First-principles data

Compound  Symmetry  System  experiment  Theory  Theoretical electronic band gap [eV]
beta-MoGe2  I4/mmm  +4.5% shear strain between [001] and [100]  unstrained MoGe2 (phase not stated): band gap 0 eV (metallic, no gap)  DFT (PBEsol)  0.00
PtPb2  Fm-3m, No. 225  -  -  HSE12s+SOC  0.00
SrNiSeO6  P312  -  -  HSE06 hybrid DFT  3.23
Li2SnPbSe3  Cm, No. 8  -  -  B3PW91  1.32
NbS2F2  P-1, No. 2  at p = 2 GPa  -  DFT-LDA  1.48
Ga3NSb2  I-4m2  -  -  r2SCAN meta-GGA  0.00
Cd3Mg2STe4  R3m, No. 160  -  -  r2SCAN+rVV10  0.89
SnZrF6  R-3, No. 148  -  -  HSE06 hybrid DFT  5.56
Si5C2Ge3  R3m  -  -  HSE06 hybrid DFT  0.00
MnNi5  Cmmm, No. 65  -  -  HSEsol  0.00
In2GaP3  I-4m2, No. 119  at p = 2 GPa  -  mTASK  2.19
niobium digermanide  I4/mmm, No. 139  -  NbGe2 (CrSi2 type, P6222): band gap 0 eV (metallic, no gap)  HISS  0.00